reaction Al(CH3)3* → Al(CH3)2* + CH3* on Al/Ni-terminated NiAl(110) precovered with 2.4 dmap per nm², 1.64 nm² cell, dmap: 1-dimethylamino-2-propoxide / rev-vdW-DF2 (remark: the layer has a lower arrangement that the search missed; the saddle has no imaginary mode on a rigid slab) / TS Al···C distance (bond cleavage): 2.90 Å / net adsorbate charge at the transition state from Bader analysis: -0.16 e / ΔE_ZPE‡ for the forward reaction: 0.02 eV
splitting of Al(CH₃)₃Cl* into co-products Al(CH₃)₂Cl* and CH₃* on the (0001) face of ruthenium / rev-vdW-DF2 / TS Al···C distance (bond cleavage): 2.83 Å / ν_imag of the transition state (magnitude, slab frozen): 98 1/cm / net adsorbate charge at the transition state from Bader analysis: 0.03 e / ΔE_ZPE‡ for the forward reaction: -0.01 eV
the reaction Al(C2H5)2(dmap)* → Al(C2H5)(dmap)* + C2H5* on Al-terminated θ-CuAl2(001), dmap: 1-dimethylamino-2-propoxide / rev-vdW-DF2 / TS Al···C distance (bond cleavage): 3.12 Å / ν_imag of the transition state (magnitude, slab frozen): 52 1/cm / net adsorbate charge at the transition state from Bader analysis: -1.44 e / ΔE_ZPE‡ for the forward reaction: -0.02 eV
Al(acac)(CH₃)₂* → Al(acac)(CH₃)* + CH₃* on Ni(111), acac: acetylacetonate / rev-vdW-DF2 (remark: DFT didn't follow the whole path) / TS Al···C distance (bond cleavage): 2.11 Å / ν_imag of the transition state (magnitude, slab frozen): 95 1/cm / net adsorbate charge at the transition state from Bader analysis: -0.42 e / ΔE_ZPE‡ for the forward reaction: -0.01 eV